First-principles data

compound	symmetry	case	theory	remark	result
Na4MoN2O2	P-1	F substituting for O (4-fold site), 1 in 8	EV93	-	net spin moment of the cell 1.001 μB; largest spin moment on one atom 0.523 μB
ordered W0.5Mo0.5S0.5Te1.5	P2_1/m	ultrathin sheet, 1L	HSE06	doubtful	electron affinity 3.88 eV
Nb4Au	C2/m	(0 0 1) surface, 16.2 Å slab	PET-OMat-S (machine-learned potential)	-	surface energy 1.96 J/m2
LaRuIn5	P4/mmm	neutral La vacancy, 28-atom cell	r2SCAN+SOC	-	density of states within about 0.4 eV of the Fermi level 0.517 states/eV per atom